Mn3NiSi [P213] | DFT-r2SCAN | largest atom-resolved magnetic moment 3.55 μB | saturation magnetic polarisation J_s 0.00 T | abs(P(E_F)) 0.00 % | energy gain of the FM state over the most stable alternative spin configuration -66 meV per magnetic atom
PtOF2 [P2_1/c, #14] | r2SCAN+rVV10 | total magnetic moment per atom 0.0 μ_B/atom
SrMnSi2O6 [I4/m, #87] | r2SCAN+U | largest atom-resolved magnetic moment 4.08 μB | saturation magnetic polarisation J_s 0.00 T | energy gain of the FM state over the most stable alternative spin configuration -39.6 meV per magnetic atom
AuGeNbO5 [Pca2_1, #29] | DFT-r2SCAN | heat of formation -1.9 eV/atom
Mn3PtSb2 (manganese platinum antimonide) [I-42d, #122] | DFT-r2SCAN | heat of formation -0.4 eV/atom
intermetallic Ti5Co8Rh2In5 [I4/mmm, #139] | DFT-r2SCAN | largest atom-resolved magnetic moment 1.41 μB | saturation magnetic polarisation J_s 0.00 T | abs(P(E_F)) 0.00 % | energy gain of the FM state over the most stable alternative spin configuration -34 meV per magnetic atom
chalcopyrite copper iron selenide | DFT-r2SCAN | B_0 71 GPa
NaIn4Ru3O14 (sodium indium ruthenium oxide) [C2, #5] | DFT-r2SCAN | B_0 148 GPa